PET-MAD-S 1.6 (machine-learned potential) run on orthorhombic zirconium titanate in Pmn2₁, -2% (001) biaxial strain finished: E_strain = 0.945 meV/atom, direction-averaged in-plane stress σip (positive for tension) = -0.181 GPa
non-SCC DFTB (tight binding) run on orthorhombic tridymite (SiO2) in C2221, -1% uniaxial strain along [001] finished: E_strain = 0.167 meV/atom, longitudinal stress in uniaxial tension (+) or compression (−) = -0.387 GPa
PET-OMat-S (machine-learned potential) run on hexagonal CaCu₅ in P6/mmm, -0.5% (112̄0) biaxial strain finished: E_strain = 0.355 meV/atom, direction-averaged in-plane stress σip (positive for tension) = -0.763 GPa
rev-vdW-DF2 run on tetragonal potassium palladium(II) chloride in P4/mmm, +1.5% biaxial strain parallel to (001), zero out-of-plane strain finished: E_strain = 1.564 meV/atom, direction-averaged in-plane stress σip (positive for tension) = 0.563 GPa
DFT (r2SCAN) run on rhombohedral K₄ZnAsP in R3m, uniaxial strain ∥ [112̄0]: -1.5% finished: E_strain = 0.746 meV/atom, longitudinal stress in uniaxial tension (+) or compression (−) = -0.421 GPa
DFT-PBE run on trigonal Al₅InSb₆ in P31m, +2% (0001) biaxial strain finished: E_strain = 8.046 meV/atom, direction-averaged in-plane stress σip (positive for tension) = 1.992 GPa
PET-OMAD-S (machine-learned potential) run on anatase titanium(IV) oxide, uniaxial strain ∥ [001]: -1% finished: E_strain = 0.390 meV/atom, longitudinal stress in uniaxial tension (+) or compression (−) = -1.106 GPa
DFT (r2SCAN) run on GaSe in I4/mcm, -1.2% uniaxial strain along [110] finished: E_strain = 0.595 meV/atom, longitudinal stress in uniaxial tension (+) or compression (−) = -0.559 GPa
PET-MAD-S 1.6 (machine-learned potential) run on tetragonal La₂ScAlO₆ in I4/m, +0.5% (100) biaxial strain finished: E_strain = 0.687 meV/atom, direction-averaged in-plane stress σip (positive for tension) = 1.797 GPa
SevenNet-0 (machine-learned potential) run on trigonal CdZnSeTe in P3m1, uniaxial strain ∥ [112̄0]: +0.8% finished: E_strain = 0.207 meV/atom, longitudinal stress in uniaxial tension (+) or compression (−) = 0.280 GPa
DFT (r2SCAN) run on Al6MoO12 in R-3, +3.38% shear strain between [11-20] and [1-100] finished: E_strain = 4.336 meV/atom, shear stress τ = 4.565 GPa
PET-OMAD-S+D3(BJ) (machine-learned potential) run on InGa3As4 in P-43m, +2.4% biaxial strain in the (001) plane, other dimensions held finished: E_strain = 11.53 meV/atom, direction-averaged in-plane stress σip (positive for tension) = 3.110 GPa